Relaxed structures from a DFT study of Ni on Ga's site at the perfect screw dislocation in GaP (F-43m)

They can include metastable forms and reference structures, such as a clean host or a free molecule. Learned potentials proposed many of the starting structures, and made any amorphous part.

The defect in the dipole's cell (Ga287NiP288, charge +2, net moment 1 μB), relaxed in r2SCAN:
576
Lattice="20.4179 -18.8984 1.9269 19.8643 18.8984 -1.9277 0 0 15.4207" pbc="T T T"
Ga 28.941 9.829 -0.959
P 13.304 8.987 -0.711
P 26.703 9.078 -0.748
P 24.496 5.872 -0.596
Ga 13.3 6.626 -0.64
Ga 15.528 9.788 -0.573
Ga 22.23 9.857 -0.562
Ga 24.45 13.03 -0.586
P 17.791 5.89 -0.482
Ga 20.01 6.698 -0.475
P 20.004 9.057 -0.515
P 15.527 12.151 -0.541
P 22.224 12.219 -0.498
Ga 17.749 12.957 -0.46
Ga 17.817 3.533 -0.338
P 17.727 15.317 -0.319
Ga 19.943 16.134 -0.293
Ga 15.792 0.368 -0.029
Ga 22.352 0.403 -0.038
Ga 39.151 0.386 0.017
P 19.869 18.489 -0.038
P 13.643 -0.485 0.054
Ga 5.565 0.456 0.097
P 24.714 -3.518 0.422
Ga 13.576 -2.842 0.374
P 5.473 2.804 0.372
Ga 34.59 3.478 0.378
P 32.342 2.649 0.507
Ga 26.952 -2.754 0.559
Ga 7.698 3.553 0.615
Ga 11.348 -6.056 0.735
P 11.394 -3.737 0.662
P 7.697 5.925 0.721
P 29.213 -6.674 0.839
Ga 30.078 6.67 0.83
P 30.078 9.031 0.919
Ga 9.928 6.668 1.039
P 9.933 9.038 0.965
P 9.087 -6.71 1.06
P 27.834 5.943 1.125
Ga 31.428 -5.893 1.153
P 31.395 -3.474 1.23
Ga 27.77 3.599 1.162
Ga 12.171 9.786 1.168
Ga 25.586 9.873 1.215
P 12.235 2.68 1.303
P 14.434 5.858 1.33
P 23.365 9.056 1.336
P 25.589 12.239 1.293
Ga 6.768 -2.666 1.446
Ga 16.658 6.658 1.423
Ga 23.367 6.685 1.353
P 16.651 9.02 1.371
Ga 18.875 9.825 1.412
Ga 14.399 12.936 1.37
P 4.556 -3.505 1.511
Ga 33.652 -2.797 1.517
P 10.305 -0.554 1.508
P 25.591 2.779 1.49
Ga 14.449 3.495 1.476
P 21.138 5.911 1.456
P 18.867 12.185 1.461
Ga 21.09 12.99 1.452
P 18.945 2.739 1.624
Ga 21.154 3.555 1.6
P 21.059 15.349 1.606
P 33.48 -0.443 1.814
Ga 2.198 0.419 1.92
Ga 12.442 0.355 1.855
Ga 19.029 0.389 1.916
Ga 35.755 0.364 1.917
Ga 25.595 0.452 1.861
P 16.827 -0.435 1.961
P 23.426 -0.389 1.96
P 6.689 -0.327 2.003
P 19.222 -16.157 2.191
Ga 21.44 -15.338 2.212
P 21.336 -3.549 2.229
Ga 16.885 -2.792 2.202
P 21.413 -12.979 2.349
P 14.672 -3.606 2.321
Ga 23.55 -2.741 2.283
P 35.718 2.71 2.266
Ga 4.36 3.583 2.312
Ga 16.937 -12.248 2.382
Ga 23.636 -12.177 2.429
P 16.927 -9.886 2.44
Ga 19.154 -9.079 2.401
P 19.143 -6.717 2.359
Ga 14.681 -5.966 2.443
Ga 21.363 -5.91 2.374
P 14.702 -13.056 2.466
P 23.631 -9.812 2.464
P 25.857 -6.647 2.541
Ga 10.197 -2.804 2.499
Ga 12.455 -9.114 2.638
Ga 25.856 -9.014 2.601
P 28.116 -3.508 2.605
P 8.823 2.885 2.629
Ga 31.252 3.486 2.58
P 12.457 -6.759 2.66
Ga 28.099 -5.896 2.727
P 31.215 5.851 2.691
Ga 8.745 0.562 2.9
Ga 28.949 9.847 2.897
Ga 7.962 -5.869 3.047
P 28.971 2.853 3.044
P 11.073 5.874 3.034
P 32.591 -6.747 3.074
Ga 11.075 3.499 3.129
Ga 26.707 6.72 3.096
P 13.293 9.019 3.144
P 26.714 9.08 3.11
P 7.987 -3.493 3.214
Ga 13.302 6.65 3.216
Ga 30.323 -2.843 3.26
P 24.483 5.937 3.291
P 20.003 9.047 3.335
Ga 15.524 9.8 3.28
Ga 22.23 9.843 3.283
P 15.516 12.164 3.311
P 22.224 12.206 3.347
Ga 24.448 13.021 3.26
P 34.803 -3.598 3.42
Ga 24.473 3.586 3.425
P 17.786 5.877 3.371
Ga 20.008 6.687 3.378
Ga 17.742 12.965 3.394
Ga 37.024 -2.789 3.545
Ga 3.409 -2.727 3.496
P 15.588 2.702 3.462
Ga 17.807 3.517 3.519
P 17.715 15.327 3.535
P 22.272 2.77 3.551
Ga 19.933 16.141 3.564
Ga 28.695 0.701 3.742
P 3.267 -0.381 3.828
P 36.955 -0.431 3.781
Ga 15.635 0.357 3.832
Ga 39.168 0.388 3.835
P 19.848 18.497 3.825
P 13.389 -0.459 3.928
P 20.143 -0.411 3.868
P 26.697 -0.383 3.876
Ga 5.449 0.424 3.916
Ga 22.324 0.422 3.851
Ga 32.596 0.386 3.907
P 22.563 -16.125 4.117
Ga 18.087 -15.379 4.144
P 18.005 -3.583 4.144
Ga 20.213 -2.766 4.126
Ga 13.526 -2.809 4.228
P 5.486 2.796 4.229
P 18.061 -13.019 4.29
Ga 20.288 -12.209 4.284
P 20.276 -9.847 4.33
P 22.491 -6.68 4.326
Ga 18.025 -5.943 4.28
P 24.682 -3.515 4.279
Ga 34.611 3.507 4.259
P 24.756 -12.956 4.363
Ga 13.591 -12.271 4.441
Ga 15.811 -9.111 4.384
Ga 22.502 -9.044 4.376
P 15.806 -6.751 4.357
Ga 24.714 -5.884 4.427
Ga 26.906 -2.745 4.408
P 30.484 -0.586 4.395
P 32.385 2.695 4.426
Ga 26.98 -12.173 4.539
P 13.585 -9.916 4.517
P 11.279 -3.512 4.497
Ga 7.688 3.67 4.512
P 26.979 -9.813 4.551
Ga 11.299 -5.907 4.584
P 7.681 6.002 4.592
P 29.226 -6.711 4.707
Ga 30.083 6.67 4.686
Ga 29.216 -9.075 4.775
P 30.079 9.032 4.769
P 9.934 9.051 4.832
P 9.08 -6.684 4.92
Ga 9.932 6.683 4.898
Ga 31.488 -6.065 5.007
P 27.843 5.931 4.994
P 31.536 -3.737 5.093
Ga 27.802 3.583 5.115
Ga 12.175 9.782 5.058
Ga 25.578 9.882 5.065
P 25.576 12.24 5.149
P 12.224 2.632 5.187
P 14.429 5.841 5.181
Ga 23.349 6.726 5.226
P 16.651 9.016 5.219
P 23.354 9.082 5.201
Ga 14.405 12.925 5.243
Ga 6.787 -2.703 5.274
Ga 14.443 3.471 5.34
P 21.133 5.919 5.315
Ga 16.654 6.651 5.276
Ga 18.876 9.823 5.263
P 18.87 12.186 5.309
Ga 21.096 12.992 5.3
P 4.561 -3.519 5.358
Ga 33.726 -2.841 5.374
P 25.592 2.796 5.362
Ga 8.718 0.519 5.517
P 18.942 2.741 5.48
Ga 21.148 3.563 5.461
P 21.068 15.354 5.452
P 33.787 -0.481 5.694
P 6.579 -0.377 5.792
P 16.826 -0.44 5.763
P 23.422 -0.381 5.821
Ga 2.194 0.421 5.803
Ga 19.019 0.389 5.75
Ga 35.945 0.37 5.776
Ga 25.592 0.464 5.775
Ga 12.359 0.319 5.924
P 19.221 -16.158 6.037
Ga 16.878 -2.795 6.045
Ga 21.439 -15.343 6.061
P 14.667 -3.612 6.145
P 21.332 -3.546 6.092
P 35.762 2.709 6.121
P 21.413 -12.983 6.202
Ga 16.945 -12.236 6.243
P 19.144 -6.712 6.22
Ga 21.364 -5.907 6.232
Ga 23.541 -2.731 6.151
Ga 4.358 3.584 6.151
P 14.717 -13.036 6.338
Ga 23.637 -12.179 6.284
P 16.932 -9.877 6.301
P 23.626 -9.818 6.318
Ga 19.157 -9.073 6.259
Ga 14.68 -5.971 6.285
P 25.845 -6.669 6.39
P 28.088 -3.536 6.426
P 8.82 2.759 6.419
Ga 12.454 -9.113 6.46
Ga 25.854 -9.034 6.451
P 12.451 -6.755 6.456
Ga 31.188 3.511 6.474
Ga 28.077 -5.905 6.568
Ga 10.199 -2.895 6.566
P 31.21 5.874 6.558
P 30.47 -0.621 6.652
Ga 28.946 9.84 6.751
Ga 7.945 -5.877 6.913
Ga 30.347 -2.95 6.927
P 10.295 -0.57 6.913
P 11.063 5.865 6.883
Ga 26.694 6.751 6.941
P 32.594 -6.756 6.995
P 28.966 2.747 6.981
Ga 11.037 3.496 6.959
P 13.307 8.983 7.001
P 26.705 9.099 6.955
P 7.95 -3.515 7.099
P 24.476 5.954 7.145
Ga 13.302 6.623 7.07
Ga 15.531 9.785 7.137
Ga 22.227 9.865 7.146
Ga 24.449 13.035 7.118
P 17.791 5.89 7.228
Ga 20.009 6.701 7.236
P 20.003 9.06 7.192
P 15.53 12.147 7.17
P 22.223 12.225 7.209
Ga 17.751 12.956 7.25
P 34.813 -3.613 7.311
Ga 3.42 -2.717 7.343
P 15.612 2.71 7.325
Ga 24.474 3.605 7.288
Ga 37.027 -2.794 7.417
P 22.271 2.78 7.409
Ga 17.818 3.533 7.377
P 17.73 15.316 7.393
Ga 19.945 16.134 7.417
Ga 32.537 0.326 7.554
P 3.344 -0.368 7.688
P 20.122 -0.4 7.731
P 26.704 -0.369 7.729
P 36.977 -0.44 7.694
Ga 15.8 0.369 7.689
Ga 22.319 0.432 7.716
Ga 39.172 0.389 7.721
P 19.869 18.489 7.677
P 13.649 -0.484 7.769
Ga 5.563 0.457 7.806
Ga 28.845 0.526 7.935
P 22.557 -16.121 7.974
Ga 18.111 -15.365 8.002
P 17.993 -3.572 8
Ga 20.205 -2.756 7.984
P 18.075 -13.01 8.146
Ga 20.297 -12.203 8.138
Ga 18.02 -5.933 8.137
P 24.691 -3.514 8.128
Ga 13.58 -2.84 8.086
P 5.473 2.804 8.082
Ga 34.603 3.483 8.096
P 24.758 -12.951 8.221
P 20.283 -9.843 8.185
Ga 15.806 -9.098 8.242
Ga 22.506 -9.039 8.232
P 15.797 -6.737 8.214
P 22.495 -6.677 8.181
Ga 26.905 -2.698 8.231
P 32.376 2.639 8.241
Ga 13.584 -12.245 8.302
Ga 24.716 -5.876 8.277
Ga 7.698 3.552 8.325
Ga 26.977 -12.15 8.425
P 13.573 -9.881 8.374
P 26.979 -9.789 8.421
Ga 11.352 -6.051 8.446
P 11.397 -3.733 8.373
P 7.697 5.925 8.432
Ga 30.083 6.701 8.544
Ga 29.217 -9.046 8.639
P 29.211 -6.664 8.568
P 30.086 9.057 8.631
P 9.934 9.037 8.677
P 9.091 -6.7 8.768
P 27.831 6.009 8.834
Ga 9.928 6.667 8.751
Ga 31.448 -5.94 8.878
Ga 27.83 3.682 8.895
Ga 12.177 9.773 8.887
Ga 25.582 9.895 8.919
P 31.441 -3.552 8.965
P 12.236 2.679 9.014
P 14.435 5.859 9.042
P 25.589 12.256 9
Ga 16.658 6.659 9.135
Ga 23.351 6.733 9.082
P 16.653 9.02 9.082
P 23.356 9.091 9.058
Ga 18.876 9.826 9.124
Ga 14.404 12.925 9.087
P 4.554 -3.5 9.219
Ga 33.682 -2.819 9.23
Ga 6.768 -2.664 9.155
P 10.306 -0.553 9.217
P 25.626 2.827 9.196
Ga 14.449 3.496 9.188
P 21.133 5.926 9.171
P 18.867 12.186 9.173
Ga 21.091 12.991 9.164
P 18.944 2.745 9.341
Ga 21.149 3.569 9.318
P 21.058 15.35 9.319
P 33.578 -0.464 9.517
Ga 2.199 0.42 9.633
Ga 12.443 0.355 9.566
Ga 35.813 0.364 9.621
Ga 25.619 0.487 9.618
P 16.839 -0.429 9.685
P 23.444 -0.357 9.688
P 6.686 -0.326 9.713
Ga 19.046 0.396 9.652
P 19.231 -16.154 9.899
Ga 21.446 -15.334 9.922
P 21.343 -3.535 9.942
Ga 16.892 -2.786 9.919
P 14.678 -3.599 10.034
Ga 23.553 -2.707 9.996
P 35.742 2.711 9.975
Ga 4.362 3.584 10.022
P 21.417 -12.974 10.06
Ga 16.945 -12.241 10.094
Ga 23.639 -12.17 10.14
Ga 19.159 -9.071 10.111
P 19.149 -6.709 10.07
Ga 21.369 -5.896 10.084
P 14.715 -13.05 10.18
P 16.934 -9.879 10.151
P 23.634 -9.803 10.175
Ga 14.687 -5.958 10.156
Ga 10.199 -2.8 10.209
Ga 12.463 -9.1 10.349
Ga 25.857 -8.997 10.313
P 25.856 -6.625 10.25
P 28.096 -3.418 10.298
P 8.823 2.885 10.339
Ga 31.241 3.522 10.28
P 12.464 -6.747 10.372
Ga 28.081 -5.829 10.435
P 31.23 5.882 10.399
Ga 28.895 0.592 10.518
Ga 8.744 0.562 10.609
Ga 28.95 9.863 10.606
P 11.075 5.871 10.743
P 32.599 -6.767 10.803
Ga 7.964 -5.86 10.756
P 28.986 2.911 10.767
Ga 11.075 3.497 10.839
Ga 26.691 6.773 10.793
P 26.707 9.12 10.817
P 7.988 -3.486 10.924
Ga 30.348 -2.827 10.923
Ga 13.303 6.648 10.931
P 13.295 9.016 10.864
P 24.482 5.954 10.999
P 20.002 9.053 11.05
Ga 15.526 9.798 10.995
Ga 22.227 9.855 11.005
P 15.518 12.161 11.029
Ga 24.448 13.023 10.974
P 34.812 -3.61 11.142
Ga 24.492 3.598 11.115
P 17.784 5.881 11.084
Ga 20.004 6.694 11.092
P 22.223 12.215 11.066
Ga 17.743 12.964 11.109
Ga 3.409 -2.727 11.207
P 15.586 2.704 11.174
Ga 17.803 3.521 11.232
Ga 37.028 -2.794 11.262
P 22.283 2.788 11.257
P 17.713 15.325 11.254
Ga 19.931 16.14 11.28
P 3.265 -0.381 11.541
P 36.959 -0.436 11.508
Ga 15.634 0.36 11.546
P 19.844 18.495 11.546
P 13.388 -0.456 11.64
P 20.201 -0.391 11.602
P 26.867 -0.157 11.628
Ga 5.447 0.425 11.628
Ga 22.412 0.447 11.619
Ga 32.638 0.365 11.555
Ga 39.17 0.386 11.556
P 22.564 -16.124 11.828
Ga 20.235 -2.746 11.845
P 30.509 -0.569 11.802
Ga 18.102 -15.372 11.855
P 18.022 -3.57 11.858
Ga 13.528 -2.806 11.94
P 5.485 2.796 11.939
P 18.071 -13.011 12.001
Ga 20.296 -12.199 11.995
P 20.286 -9.835 12.041
P 22.505 -6.656 12.035
Ga 18.038 -5.93 11.992
P 24.706 -3.457 11.985
Ga 34.62 3.51 11.96
P 24.757 -12.953 12.073
Ga 13.603 -12.253 12.149
Ga 15.821 -9.098 12.095
Ga 22.511 -9.026 12.087
P 15.817 -6.74 12.068
Ga 24.726 -5.839 12.137
Ga 26.897 -2.578 12.108
P 32.401 2.684 12.099
Ga 26.981 -12.169 12.248
P 13.596 -9.9 12.228
P 11.281 -3.506 12.208
Ga 7.688 3.67 12.221
P 26.979 -9.807 12.259
Ga 11.302 -5.899 12.294
P 7.681 6.003 12.3
P 29.218 -6.692 12.401
Ga 30.074 6.679 12.381
Ga 29.213 -9.062 12.477
P 30.077 9.04 12.477
P 9.935 9.052 12.531
P 9.082 -6.671 12.631
Ga 9.933 6.684 12.603
Ga 31.48 -6.057 12.719
Ga 27.766 3.632 12.696
P 27.817 5.973 12.677
P 31.52 -3.732 12.787
Ga 12.171 9.791 12.771
Ga 25.577 9.883 12.784
P 12.222 2.631 12.898
P 14.428 5.841 12.895
Ga 23.355 6.714 12.936
P 16.651 9.016 12.933
P 23.355 9.075 12.918
P 25.575 12.24 12.865
Ga 6.787 -2.702 12.985
P 25.618 2.633 12.963
P 21.132 5.921 13.027
Ga 16.653 6.652 12.989
Ga 18.876 9.824 12.977
P 18.871 12.186 13.023
Ga 14.398 12.931 12.955
Ga 21.096 12.994 13.017
P 4.562 -3.518 13.07
Ga 33.706 -2.852 13.082
Ga 14.441 3.471 13.051
Ga 8.717 0.52 13.227
P 18.942 2.743 13.189
Ga 21.15 3.565 13.16
P 21.069 15.355 13.167
P 33.751 -0.489 13.403
P 6.578 -0.376 13.502
P 16.831 -0.438 13.472
Ga 2.191 0.419 13.519
Ga 19.027 0.39 13.457
Ga 35.919 0.364 13.497
Ni 25.796 0.465 13.461
P 23.665 -0.267 13.554
Ga 12.353 0.319 13.634
P 19.226 -16.158 13.751
Ga 21.442 -15.342 13.773
P 21.379 -3.505 13.803
Ga 16.882 -2.791 13.754
P 35.755 2.707 13.829
P 21.416 -12.981 13.913
P 19.163 -6.694 13.93
Ga 21.388 -5.877 13.942
P 14.67 -3.609 13.856
Ga 23.597 -2.646 13.869
Ga 4.358 3.583 13.862
P 14.724 -13.032 14.043
Ga 16.952 -12.229 13.952
Ga 23.639 -12.176 13.995
P 16.941 -9.868 14.011
P 23.628 -9.814 14.028
Ga 19.168 -9.06 13.969
Ga 14.682 -5.968 13.995
P 30.379 -0.56 14.05
P 25.845 -6.66 14.094
P 28.065 -3.523 14.105
P 8.819 2.76 14.128
Ga 31.211 3.507 14.112
Ga 12.455 -9.109 14.168
Ga 25.854 -9.028 14.159
P 12.453 -6.751 14.166
P 31.2 5.867 14.25
Ga 28.074 -5.897 14.266
Ga 10.197 -2.895 14.277
Ga 28.422 0.61 14.52
Ga 7.944 -5.877 14.627
Ga 30.297 -2.887 14.569
P 10.291 -0.571 14.624
P 28.917 2.861 14.583
P 11.061 5.867 14.592
Ga 26.695 6.725 14.65
P 32.586 -6.743 14.707
Ga 11.035 3.498 14.668
P 7.948 -3.516 14.811
Ga 24.493 3.482 14.923
P 34.795 -3.605 15.026
P 15.611 2.709 15.034
Ga 37.013 -2.795 15.131
Ga 3.422 -2.719 15.056
P 22.267 2.758 15.104
Ga 32.459 0.352 15.223
P 26.621 -0.471 15.399
P 3.347 -0.37 15.4
P 20.139 -0.405 15.425
P 36.947 -0.44 15.418
P 22.557 -16.122 15.687
Ga 18.108 -15.368 15.712
P 17.997 -3.573 15.707
Ga 20.21 -2.758 15.687
Ga 20.296 -12.204 15.848
Ga 18.022 -5.934 15.845
P 18.073 -13.012 15.856
P 24.759 -12.953 15.931
P 20.283 -9.843 15.896
Ga 15.805 -9.1 15.95
Ga 22.507 -9.041 15.942
P 15.798 -6.739 15.923
P 22.498 -6.676 15.892
Ga 13.58 -12.248 16.003
Ga 24.721 -5.884 15.99
Ga 26.978 -12.151 16.133
P 13.57 -9.884 16.081
P 26.981 -9.791 16.127
Ga 29.222 -9.052 16.339
